Calculated properties

1. Ba3SrMg8 (space group P3m1), La substituting for Ba (LaBa) (next to 3 Ba, 12 Mg and 1 Sr), substitution level 1/9: r²SCAN cell length a 6.577 Å, cell parameter along the c axis 10.50 Å, average of the 16 shortest interatomic distances from the doping site 3.814 Å, atomic volume change ΔΩ/Ω_0 -1.556 %
2. LaMnNP (space group P4/nmm), Ba substituting for La (BaLa), substitution level 1/8: HSE (remark: doubtful: the cell isn't fully relaxed) near-Fermi-level density of states (DOS, window half-width ≈ 0.4 eV) 0.142 states/eV per atom, spin polarisation in the vicinity of the Fermi level -11.62 %, total magnetic moment per cell 16.04 Bohr magnetons, max. atomic spin moment m_s 2.478 Bohr magnetons
3. infinite-layer SrCuO2 (space group P4/mmm): PBEsol+DMFT largest long-lived d-shell local moment in the paramagnetic state 0.165 Bohr magnetons, maximum short-time (τ = 0) d-shell moment 0.749 Bohr magnetons
4. In3PSb2 (space group P-3m1), (11-20)-oriented surface, film 6.0 angstroms in thickness: HISS computed band gap 0.0 eV
5. TiSnTaSe6 (space group P3m1): optB88-vdW near-Fermi-level density of states (DOS, window half-width ≈ 0.4 eV) 0.363 states/eV per atom
6. TiWN2 (space group P3m1): r2SCAN+D3(BJ) heat of formation -0.8 eV atom⁻¹
7. MgYAu2 (space group Fm-3m), Ni substituting for Au, 1 in 16: GGA-PBEsol near-Fermi-level density of states (DOS, window half-width ≈ 0.4 eV) 0.536 states/eV per atom
8. orthorhombic perovskite scandium orthoaluminate, Pb substituting for Sc (PbSc), substitution level 1/8: GGA-PBEsol ΔE_sub 7.9 eV
9. Nb5Cr (space group Cmmm): MACE-MPA-0 (machine-learned potential) G_VRH 29.21 GPa, Young's modulus (Voigt–Reuss–Hill average) 83.27 GPa, Poisson's ratio (Voigt–Reuss–Hill average) 0.425
10. LaTa2Fe3 (space group P4/mmm), (110)-oriented surface, film 10.7 angstroms in thickness: HSE computed band gap 0.0 eV
11. InAlBi2 (space group I-42d), (110)-oriented surface, film 9.3 angstroms in thickness: LAK E_vac − E_CBM 3.7 eV
12. NdRh2Ge2 (space group I4/mmm): GGA-PBEsol spin polarisation in the vicinity of the Fermi level 67.61 %, max. atomic spin moment m_s 3.267 Bohr magnetons [expt.: ordered moment = 3.02 μB (for Nd)]